At the r²SCAN+rVV10 level, an O atom (in C3CoNO4; bonded to N) of reacted Co(CO)3(NO) (split into C2CoNO3 (on Ir) and CO (on Ir and O)) on Ir(111), with a quarter layer of O in fcc hollows (2×2) (coverage 0.98 per nm²) (remark: other products may be lower) shows an O-N bond distance of 1.19 angstrom and a perpendicular height above the outermost heavy atom of the adsorbate-free substrate of 1.4 angstrom.